compound, system, method, remark, Zn 2p3/2 relative binding energy (substrate line set to zero) [eV]
bare wurtzite ZnO(10-10) surface, "surface Zn atom (bonded to 3 O, and to Br of the adsorbate; level with the adsorbate-free surface's top heavy atom; Zn-O 1.89 to 1.99 Å, Zn-adsorbate Br 2.59 Å) beside reacted HBr (split into Br (on Zn) and H (on O)), adsorbed at a surface density of 0.75 × 10¹⁴ per cm²", HSE06 ΔSCF on r2SCAN+rVV10 geometries, "its lab check passed, but had no case like this; other products may be lower", 0.34